According to vdW-DF-cx, sulfur substituting for selenium (SSe) (site 3 of 4) in triclinic RbSb$_{2}$Se$_{4}$ (P$\bar{1}$) (1 in every 24 substituted) (remark: doubtful: it includes the strain energy of another functional's geometry) has a substitution energy of -0.3 eV.
At the HSE06 level, the (11$\bar{2}$0) facet of hexagonal CsSnSb (P6$_{3}$mc) (9.0 Å slab) shows an electron affinity of 2.6 eV.
According to rVV10, phosphorus substituting for selenium (PSe) in orthorhombic WSeTe (Pmmn) (1 in every 8 substituted) (remark: doubtful) has a net spin moment of the cell of 0.094 μB and a largest spin moment on one atom of 0.013 μB.
According to HSE06, tetragonal TiPd (P4/mmm) has a density of states within about 0.2 eV of the Fermi level of 0.920 states/eV per atom and a mean Fermi velocity of 4.609 10⁵ m/s.